Simulation summary

Q: What does DFT-r2SCAN give for MnV$_3$ in R$\bar{3}$m, #166?
A: The mean local plus induced spin moment per Mn atom is 1.64 μ_B.